{"compound": "H_i close to the Ge(001)–GeO2 boundary", "system": "5.0 Å into the amorphous GeO2 from interface 1, bonded to 1 O at charge +1, bonded to 1 O at charge -1", "method": "DFT-HSE06", "remark": "one site in one model; a metastable level; the H stays a proton, with its electrons on the stack's own atoms; not converged with the cell's size; its depth differs with its charge; this method missed its lab check; includes rebonding", "mass-weighted displacement ΔQ between the charge states (+1/0) [amu^½ Å]": 12.7}
{"compound": "alpha-quartz SiO2", "system": "pair made of a vacant Si site and P at the Si position, net spin 1 μB at charge -2 and 0 μB at charge -3, in a metastable form at charge -2", "method": "DFT-HSE06", "remark": "one charge is never the lowest (negative U); an unsure charge correction", "mass-weighted displacement ΔQ between the charge states (-2/-3) [amu^½ Å]": 3.46, "largest displacement of an atom between the charge states (-2/-3) [Å]": 0.30}
{"compound": "4H-SiC", "space_group": "P63mc", "system": "B on C's site next to Mg on Si's site, on the quasi-cubic site of C and the quasi-cubic site of Si, net spin 1 μB at charge -2 and 0 μB at charge -3", "method": "DFT-HSE06", "remark": "the pair isn't bound at some charges", "mass-weighted displacement ΔQ between the charge states (-2/-3) [amu^½ Å]": 0.71, "largest displacement of an atom between the charge states (-2/-3) [Å]": 0.05}
{"compound": "GaN", "system": "pair made of interstitial F and Li at the Ga position, net spin 1 μB at charge 0 and 0 μB at charge -1", "method": "DD-r2SCAN", "remark": "the same atoms are lower as another defect", "mass-weighted displacement ΔQ between the charge states (0/-1) [amu^½ Å]": 2.04, "largest displacement of an atom between the charge states (0/-1) [Å]": 0.22}
{"compound": "In vacancy near the pseudomorphic In0.5Ga0.5As/InP(001) interface", "system": "3.7 Å into the InP from interface 1, at a site bonded to 4 P", "method": "DFT-HSE06", "remark": "one site in one model; one charge is only metastable; the defect moves or rebonds away from this site; this method missed its lab check; includes rebonding", "mass-weighted displacement ΔQ between the charge states (+1/-3) [amu^½ Å]": 18.1}
{"compound": "ordered Hf0.5Zr0.5O2", "space_group": "No. 7", "system": "pair made of interstitial H and W at the Hf position, net spin 2 μB at charge +1 and 1 μB at charge 0, in a metastable form at charge +1", "method": "DFT-r2SCAN", "mass-weighted displacement ΔQ between the charge states (+1/0) [amu^½ Å]": 3.95, "largest displacement of an atom between the charge states (+1/0) [Å]": 1.05}
{"compound": "wurtzite AlN", "space_group": "P63mc", "system": "Ga on Al's site next to a vacancy of N, net spin 0 μB at charge +1 and 1 μB at charge 0", "method": "DFT-r2SCAN", "mass-weighted displacement ΔQ between the charge states (+1/0) [amu^½ Å]": 1.91, "largest displacement of an atom between the charge states (+1/0) [Å]": 0.16}
{"compound": "β-Ga2O3", "system": "pair made of a vacant Ga site and Hf at the Ga position, on the Ga site with 4 O neighbours at a mean 1.84 Å and the Ga site with 4 O neighbours at a mean 1.84 Å, net spin 1 μB at charge -1 and 0 μB at charge -2, in a metastable form at charge -1", "method": "HISS", "remark": "it has rearranged away from the named sites; one charge is never the lowest (negative U)", "mass-weighted displacement ΔQ between the charge states (-1/-2) [amu^½ Å]": 2.76, "largest displacement of an atom between the charge states (-1/-2) [Å]": 0.15}
{"compound": "O interstitial near SiO2 on polar-face 4H-SiC", "system": "0.7 Å into the amorphous SiO2 from interface 1, the Si face, (0001), of 4H-SiC against SiO2, bonded to 1 C + 1 Si at charge +2, bonded to 1 Si at charge -2", "method": "DFT-HSE06", "remark": "one site in one model; this method missed its lab check; includes rebonding", "mass-weighted displacement ΔQ between the charge states (+2/0) [amu^½ Å]": 5.8}
{"compound": "Si", "system": "substitutional Cd impurity, net spin 1 μB at charge -1 and 0 μB at charge -2", "method": "DFT-HSE06", "mass-weighted displacement ΔQ between the charge states (-1/-2) [amu^½ Å]": 1.48, "largest displacement of an atom between the charge states (-1/-2) [Å]": 0.08}
{"compound": "monoclinic ZrO2", "space_group": "No. 14", "system": "N at the O position, on the O site with 3 Zr neighbours at a mean 2.09 Å, net spin 1 μB at charge +2 and 0 μB at charge +1, in a metastable form at charge +1", "method": "HISS", "remark": "it has rearranged away from the named sites; one charge is never the lowest (negative U)", "mass-weighted displacement ΔQ between the charge states (+2/+1) [amu^½ Å]": 4.05, "largest displacement of an atom between the charge states (+2/+1) [Å]": 0.47}
{"compound": "h-BN", "space_group": "P63/mmc", "system": "Si on B's site, net spin 0 μB at charge +1 and 1 μB at charge 0", "method": "HISS", "mass-weighted displacement ΔQ between the charge states (+1/0) [amu^½ Å]": 5.81, "largest displacement of an atom between the charge states (+1/0) [Å]": 0.83}
{"compound": "β-Si3N4", "space_group": "No. 176", "system": "pair made of P at the Si position and P at the Si position, net spin 0 μB at charge 0 and 1 μB at charge -1", "method": "DFT-HSE06", "remark": "it has rearranged away from the named sites; one charge is never the lowest (negative U)", "mass-weighted displacement ΔQ between the charge states (0/-1) [amu^½ Å]": 2.82, "largest displacement of an atom between the charge states (0/-1) [Å]": 0.42}
{"compound": "zinc-blende CdTe", "space_group": "F-43m", "system": "Os on Cd's site, net spin 0 μB at charge +2 and 1 μB at charge +1", "method": "DFT-HSE06", "mass-weighted displacement ΔQ between the charge states (+2/+1) [amu^½ Å]": 5.53, "largest displacement of an atom between the charge states (+2/+1) [Å]": 0.18}
{"compound": "θ-Al2O3", "system": "vacant Al site, on the Al site with 4 O neighbours at a mean 1.77 Å, net spin 2 μB at charge +1 and 3 μB at charge 0", "method": "HISS", "remark": "the spin is unsure", "mass-weighted displacement ΔQ between the charge states (+1/0) [amu^½ Å]": 5.93, "largest displacement of an atom between the charge states (+1/0) [Å]": 0.94}
{"compound": "cubic ZnS", "system": "P at the S position, net spin 1 μB at charge +2 and 0 μB at charge +1", "method": "DD-r2SCAN", "remark": "one charge is never the lowest (negative U)", "mass-weighted displacement ΔQ between the charge states (+2/+1) [amu^½ Å]": 4.64, "largest displacement of an atom between the charge states (+2/+1) [Å]": 0.45}
{"compound": "tetragonal SrTiO3", "space_group": "No. 140", "system": "Cu at the Ti position, net spin 1 μB at charge 0 and 2 μB at charge -1, in a metastable form at charge 0", "method": "DD-r2SCAN", "remark": "may be a broken-symmetry spin state; depends on the cell's size; may include a distortion of the host itself", "mass-weighted displacement ΔQ between the charge states (0/-1) [amu^½ Å]": 2.61, "largest displacement of an atom between the charge states (0/-1) [Å]": 0.16}
{"compound": "interstitial H near the interface of SiO2 on Si(110)", "system": "4.4 Å into the amorphous SiO2 from interface 1, bonded to 1 O at charge +1, bonded to 1 Si at charge -1", "method": "DFT-HSE06", "remark": "one site in one model; its rebonding leaves an atom further out short of a bond; its depth differs with its charge; this method missed its lab check; includes rebonding", "mass-weighted displacement ΔQ between the charge states (+1/-1) [amu^½ Å]": 8.8}
{"compound": "zinc-blende GaAs", "space_group": "F-43m", "system": "B on Ga's site next to a vacancy of As, net spin 1 μB at charge 0 and 0 μB at charge -1, in a metastable form at charge 0", "method": "DD-r2SCAN", "remark": "the same atoms are lower as another defect; the pair isn't bound at some charges", "mass-weighted displacement ΔQ between the charge states (0/-1) [amu^½ Å]": 8.45, "largest displacement of an atom between the charge states (0/-1) [Å]": 0.74}
{"compound": "InGaZnO4", "space_group": "P2/m", "system": "Ga on Zn's site next to a vacancy of Zn, with its cations ordered, net spin 1 μB at charge 0 and 0 μB at charge -1", "method": "DFT-HSE06", "remark": "one charge is never the lowest (negative U)", "mass-weighted displacement ΔQ between the charge states (0/-1) [amu^½ Å]": 2.66, "largest displacement of an atom between the charge states (0/-1) [Å]": 0.12}
{"compound": "Si2N2O", "space_group": "No. 36", "system": "O antisite on the N site, net spin 1 μB at charge 0 and 0 μB at charge -1, in a metastable form at charge -1", "method": "DD-r2SCAN", "remark": "one charge is never the lowest (negative U)", "mass-weighted displacement ΔQ between the charge states (0/-1) [amu^½ Å]": 2.03, "largest displacement of an atom between the charge states (0/-1) [Å]": 0.32}
{"compound": "anatase TiO2", "space_group": "No. 141", "system": "Y at the Ti position, net spin 1 μB at charge 0 and 0 μB at charge -1", "method": "DFT-HSE06", "remark": "the same atoms are lower as another defect", "mass-weighted displacement ΔQ between the charge states (0/-1) [amu^½ Å]": 3.00, "largest displacement of an atom between the charge states (0/-1) [Å]": 0.25}
{"compound": "baddeleyite-type HfO2", "system": "pair made of Ta at the Hf position and N at the O position, on the O site with 3 Hf neighbours at a mean 2.08 Å, net spin 0 μB at charge +2 and 1 μB at charge +1", "method": "HISS", "remark": "one charge is never the lowest (negative U)", "mass-weighted displacement ΔQ between the charge states (+2/+1) [amu^½ Å]": 6.30, "largest displacement of an atom between the charge states (+2/+1) [Å]": 0.98}
{"compound": "rutile SnO2", "space_group": "No. 136", "system": "N at the O position, net spin 2 μB at charge +3 and 1 μB at charge +2", "method": "DD-r2SCAN", "remark": "it has rearranged away from the named sites; one charge is never the lowest (negative U)", "mass-weighted displacement ΔQ between the charge states (+3/+2) [amu^½ Å]": 3.44, "largest displacement of an atom between the charge states (+3/+2) [Å]": 0.31}
{"compound": "hexagonal La2O3", "space_group": "P-3m1", "system": "interstitial O, net spin 0 μB at charge +2 and 1 μB at charge +1, in a metastable form at charge +1", "method": "HISS", "remark": "one charge is never the lowest (negative U)", "mass-weighted displacement ΔQ between the charge states (+2/+1) [amu^½ Å]": 5.91, "largest displacement of an atom between the charge states (+2/+1) [Å]": 0.67}
{"compound": "substitutional In on an Hf site near the amorphous HfO2/amorphous InGaZnO4 interface", "system": "5.7 Å into the amorphous HfO2 from interface 1, at a site bonded to 7 O", "method": "DFT-HSE06", "remark": "one site in one model; a metastable level; involves a charge at which the stack's own anions bond to each other; not converged with the cell's size; this method missed its lab check; includes rebonding", "mass-weighted displacement ΔQ between the charge states (+1/0) [amu^½ Å]": 17.3}
{"compound": "α-quartz GeO2", "space_group": "P3121", "system": "interstitial H, net spin 1 μB at charge 0 and 0 μB at charge -1", "method": "DFT-HSE06", "remark": "one charge is never the lowest (negative U)", "mass-weighted displacement ΔQ between the charge states (0/-1) [amu^½ Å]": 9.29, "largest displacement of an atom between the charge states (0/-1) [Å]": 0.88}
{"compound": "interstitial H near the interface of amorphous La2O3 on amorphous SiO2", "system": "4.0 Å into the amorphous La2O3 from interface 1, bonded to 1 O at charge +2, bonded to 2 La at charge -1", "method": "DFT-HSE06", "remark": "one site in one model; its depth differs with its charge; this method missed its lab check; includes rebonding", "mass-weighted displacement ΔQ between the charge states (+1/-1) [amu^½ Å]": 10.3}